PET-OMat-S (machine-learned potential) predicts that a neutral interstitial H atom in CaRh₆As₄ (No. 187) (33-atom cell, from the pure elements) has a formation energy of 0.62 eV.
MACE-MPA-0 (machine-learned potential) predicts that a neutral Ti vacancy defect (site 4 of 5) in Ti₅V₃C₄ (No. 8) (36-atom cell, from the pure elements) has a formation energy of 3.94 eV.
PET-OMat-S (machine-learned potential) predicts that a neutral Co vacancy defect in Mg₂RuCoSb₂ (No. 15) (24-atom cell, from the pure elements) has a formation energy of 0.24 eV.
PET-MAD-S 1.6 (machine-learned potential) gives a neutral Nb vacancy defect (site 3 of 3) in Nb₅TiC₆ (No. 12) (36-atom cell, from the pure elements) a formation energy of 4.89 eV.
r²SCAN predicts that a neutral Hf-on-Te antisite (site 5 of 5) in a sheet of HfTe₅ (30-atom cell, Hf-rich) (remark: doubtful: a label or description may not fit the structure that was computed) has a formation energy of -1.51 eV.
r²SCAN gives a neutral Al-on-Si antisite in Co2Al3Si (Fd-3m) (24-atom cell, from the pure elements) a formation energy of 0.13 eV.
HSE gives a neutral Pt-on-Sn antisite in RhPtPdSn (No. 47) (32-atom cell, from the pure elements) (remark: doubtful: it includes the strain energy of another functional's geometry) a formation energy of 2.74 eV.
GGA-PBEsol gives a neutral Ba vacancy defect in BaCa₃Pd (No. 221) (40-atom cell, from the pure elements) a formation energy of 0.99 eV.